DFT results

compound	space group	system	theory	result	lab value
SrCaPb2Ti4O12	I4/mmm, #139	-	DFT (PBE)	highest zone-centre vibration of the computed cell 795.0 cm⁻¹	-
hcp Ir(10-10)	-	14.1 Å thin film	vdW-DF-C09	density of states within about 0.2 eV of the Fermi level 1.298 states/eV per atom	-
SnO2(0001)	P3_121, #152	10.4 Å thin film	DFT (LDA)	computed band gap 1.82 eV	SnO2 (P42/mnm): band gap 3.5 eV (n-type electrode)
TiNbSi4(010)	P2_1/m, #11	7.1 Å thin film	SevenNet-0 (machine-learned potential)	surface energy 1.43 J/m²	-
ordered Hf0.5Zr0.5C	R-3m, #166	-	MACE-MPA-0 (machine-learned potential)	formation energy -0.95 eV per atom	-
Co7AuIn4	P2/m, #10	Al replacing In (next to 1 Au, 10 Co and 3 In), 1/8 substitution	DFT (PBEsol)	density of states within about 0.4 eV of the Fermi level 1.155 states/eV per atom; spin polarisation near the Fermi level -54.03 %; net spin moment of the cell 14.4 μB; largest spin moment on one atom 1.894 μB	-
CuFeSe2	P3m1, #156	-	DFT (PBE)	lowest optical phonon at the zone centre (negative if imaginary) 53.62 cm⁻¹	-
In2Al2N3P	Cm	C substituting for N (next to 2 Al), 1 in 12	MACE-MPA-0 (machine-learned potential)	substitution energy 2.31 eV	-